DFT results

amorphous InGaZnO4 with a low mass density of 5.24 g cm⁻³, In atom (bonded to 5 O; 3.43 Å from the defect) at interstitial H (charge +1; as a hydroxyl; nearest metals In at 2.4 Å, In at 2.6 Å, Ga at 2.9 Å, Ga at 3.0 Å and Zn at 3.2 Å)
functional: HSE06 on r²SCAN geometries
remark: such values missed their lab check, which had only other elements; a learned potential made the glass
quadrupole coupling C_Q of ¹¹⁵In: -142 MHz